DFT results

SnSi3C4 [P-43m], +0.8% uniaxial strain along [111] / PBEsol / electron effective mass m*: 0.52 m_0
ReO3-type WO$_3$, (110) biaxial strain, ε = +1.5% / rVV10 (remark: doubtful) / directional harmonic mean hole mass ⟨1/m$_h$*⟩⁻¹: 1.782 m_0
HfZrPb$_2$O$_6$ [Cm] / PBE / B$_0$: 124 GPa
Ge$_2$STe [Cm], uniaxially strained by -2.4% along [100] / SevenNet-0 (machine-learned potential) (remark: doubtful: it relaxed to a cell whose proportions differ from the given one's by over 8%) / volume: 26.2 Å³ per atom